First-principles data

With HSEsol+SOC, we obtain for K3H2F (Immm, No. 71) (under 1.5 GPa) a calculated bandgap energy of 4.87 eV.